Computed values

BrF5 (Cmc21), at 1.5 GPa by HSE06+D3(BJ) -> V/N 14.1 Å³/atom
Y$_{6}$Pd$_{2}$LiZn$_{3}$ (I4mm), on the lattice of Y6Pd2LiAg3 by DFT (PBEsol) (remark: without LO-TO splitting) -> highest phonon wavenumber at q = 0 (without LO–TO splitting) 331 cm^-1
Rb$_{2}$LiZrOF$_{5}$ (I4mm) by DFT (r2SCAN) -> minimum optical phonon frequency ω$_{min}$ at the Γ point (imaginary modes negative) 79.21 cm^-1, orientationally averaged electronic relative permittivity ε$_{r}$,∞ 2.339, orientationally averaged refractive index in the long-wavelength limit 1.530, refractive index difference n$_{e}$ − n$_{o}$ 0.050
ScZrTe (P4/nmm) by hybrid DFT (HSE06) (remark: doubtful: it includes the strain energy of another functional's geometry) -> enthalpy of formation -0.85 eV atom⁻¹
Sr$_{3}$FeNb$_{2}$O$_{9}$ (P$\bar{3}$m1) by DFT (PBEsol) -> V/N 12.7 Å³/atom
HfSnS$_{4}$ (P$\bar{3}$m1), +0.5% biaxial strain in the (0001) plane by vdW-DF-cx -> E$_{strained}$ − E$_{unstrained}$ 0.554 meV per atom, average in-plane stress (tensile positive) 0.798 GPa
ordered CdS$_{0.2}$Te$_{0.6}$Se$_{0.2}$ (P1) by Stillinger-Weber (force field) -> modulus of rigidity (Hill average) 24.51 GPa, Young's modulus (Voigt–Reuss–Hill average) 62.73 GPa, highest Gamma-point phonon wavenumber of the calculated cell 337.9 cm^-1, mixing energy relative to Cd$_{5}$STe$_{4}$ and Cd$_{5}$SSe$_{4}$ in the I$\bar{4}$ structure 5.992 meV per atom, ν (Hill average) 0.280, longitudinal wave velocity of the polycrystalline aggregate 3.744 km/s
Ca$_{2}$RuPt$_{3}$ (R$\bar{3}$m) by DFT (PBEsol) -> shear sound speed (polycrystalline) 2.437 km/s, Debye temperature Θ$_{D}$ from the average sound velocity 309.5 K